{"formula": "Ti2MoSi6", "sg": "C222", "case": "W at the Mo position, 1 out of 4", "xc": "GGA-PBEsol", "substitution energy [eV]": 0.39}
{"formula": "Hf2Ti4C3N3", "sg": "C2", "case": "S substituting for N (site 2 of 3), 1 in 9", "xc": "r²SCAN", "remark": "doubtful", "substitution energy [eV]": 2.08}
{"formula": "B2 YZn", "sg": "Pm-3m", "case": "Cu substituting for Zn, 1 in 16", "xc": "optB88-vdW", "remark": "doubtful: it includes the strain energy of another functional's geometry", "substitution energy [eV]": 0.19}
{"formula": "ordered AlP0.5As0.5", "sg": "R3m", "case": "Pb at the Al position (next to 3 As and 1 P), +0.5% biaxial strain in the (0001) plane (cubic {111}), 1 in 14 substituted", "xc": "GGA-PBEsol", "substitution energy [eV]": 2.29}
{"formula": "MgMnO2", "sg": "C2/m", "case": "Fe at the Mn position, 1 out of 8", "xc": "GGA-PBEsol", "substitution energy [eV]": 0.92}
{"formula": "ordered Ga0.6Al0.4Sb", "sg": "Cm", "case": "Pb at the Al position (site 2 of 2), 1 out of 6", "xc": "GGA-PBEsol", "remark": "doubtful: it includes the strain energy of another functional's geometry", "substitution energy [eV]": 1.18}
{"formula": "Ti4Cu2O", "sg": "F-43m", "case": "Li at the Cu position (6-fold site), 1 out of 8", "xc": "GGA-PBEsol", "substitution energy [eV]": 0.84}
{"formula": "alpha-quartz germania", "sg": "P3121", "case": "B at the Ge position, 1 out of 9", "xc": "DFT-LDA", "remark": "doubtful: it includes the strain energy of another functional's geometry", "substitution energy [eV]": -0.19}
{"formula": "PdTiMoS6", "sg": "Cm", "case": "Se at the S position (site 1 of 6), 1 out of 30", "xc": "PET-OMAD-S (machine-learned potential)", "remark": "doubtful: it includes the strain energy of another functional's geometry", "substitution energy [eV]": 0.20}
{"formula": "ordered Mg0.5Zn0.5O", "sg": "P3m1", "case": "Al at the Zn position (site 2 of 2), 1 out of 8", "xc": "r²SCAN", "substitution energy [eV]": -2.27}
{"formula": "ordered Hf0.25Ti0.75", "sg": "P4/mmm", "case": "vanadium at the Hf position, 1 out of 8", "xc": "PET-OMat-S (machine-learned potential)", "substitution energy [eV]": 0.27}
{"formula": "ordered W0.5Mo0.5S0.25Se1.75", "sg": "Pm", "case": "P at the Se position (site 5 of 7), 1 out of 14", "xc": "r2SCAN+D3(BJ)", "substitution energy [eV]": 1.33}
{"formula": "lanthanum yttrium sulfide (LaYS3)", "sg": "P3m1", "case": "Ca at the Y position, 1 out of 6", "xc": "GGA-PBE", "substitution energy [eV]": 1.99}
{"formula": "Na2SnWO6", "sg": "R-3", "case": "Mo at the W position, 1 out of 4", "xc": "BLYP", "remark": "doubtful: it includes the strain energy of another functional's geometry", "substitution energy [eV]": 1.25}
{"formula": "Sr2HfSnO6", "sg": "I4/m", "case": "Ga substituting for Sn, 1 in 4", "xc": "GGA-PBEsol", "remark": "doubtful: it includes the strain energy of another functional's geometry", "substitution energy [eV]": 1.08}
{"formula": "ordered Ge0.75Si0.25O2", "sg": "C2", "case": "Al at the Ge position (site 2 of 2), 1 out of 6", "xc": "PBEsol+D3(BJ)", "remark": "doubtful: it includes the strain energy of another functional's geometry", "substitution energy [eV]": -0.65}
{"formula": "ScBiSb2Se6", "case": "Cd at the Sc position in a sheet, 1 out of 4", "xc": "GGA-PBEsol", "substitution energy [eV]": 3.62}
{"formula": "trigonal selenium", "case": "S on a lattice site, 1 out of 27", "xc": "DFT-LDA", "remark": "doubtful: it includes the strain energy of another functional's geometry", "substitution energy [eV]": 0.01}
{"formula": "hafnium trialuminide (HfAl3)", "sg": "C2/m", "case": "Ti at the Hf position, 1 out of 8", "xc": "GGA-PBEsol", "substitution energy [eV]": 0.06}
{"formula": "sinoite (disilicon dinitride oxide)", "case": "C at the N position, 1 out of 12", "xc": "SevenNet-l3i5+D3(BJ) (machine-learned potential)", "substitution energy [eV]": 3.57}
{"formula": "cubic perovskite STO", "case": "La at the Sr position, 1 out of 8", "xc": "BLYP", "remark": "doubtful: it includes the strain energy of another functional's geometry", "substitution energy [eV]": -1.03}
{"formula": "Ti3O", "sg": "P-31c", "case": "F substituting for O (site 1 of 2), 1 in 12", "xc": "GGA-PBE", "substitution energy [eV]": 2.05}
{"formula": "ordered Ge0.5Si0.5C", "sg": "R3m", "case": "Al at the Si position, 1 out of 7", "xc": "GGA-PBE", "substitution energy [eV]": 0.20}
{"formula": "rock-salt lanthanum monoselenide", "sg": "Fm-3m", "case": "S at the Se position, 1 out of 16", "xc": "GGA-PBE", "substitution energy [eV]": -0.28}